Formula & Symmetry & Case & Theory & Remark & Formation energy relative to the most stable Hf site in the extreme Ni-rich limit, where a native defect has zero formation energy [eV] & Formation energy relative to the most stable Hf site in the extreme Si-rich limit, where a native defect has zero formation energy [eV] & Formation energy relative to the most stable Hf site, at the midpoint of the chemical potential range [eV] \\
\hline
NiSi & Pnma & Hf on Si's site & RPBE & not checked against measurements & 0.00 & 1.26 & 0.00 \\